DFT results

According to r²SCAN+D3(BJ), GaIn7Se4S4 (P3m1, no. 156) ((0001) in-plane biaxial strain of -1.5%) has a volume of 26.8 Å³/atom.